Calculated properties

Within LAK on r2SCAN geometries, an O atom (bonded to 2 Ga and 1 Zn; 3.72 Å from the defect) at an O vacancy holding two H (charge +2; as one H on metal and a hydroxyl; the missing O was bonded to 2 In and 1 Zn; nearest metals In at 2.1 Å, In at 2.1 Å, Zn at 2.6 Å, Zn at 3.6 Å and Zn at 3.6 Å) in low-density a-InGaZnO4 model with ρ = 5.53 g·cm⁻³ (remark: such values missed their lab check; a learned potential made the glass) is found to have a ¹⁷O quadrupole coupling constant (C_Q) of 4.78 MHz.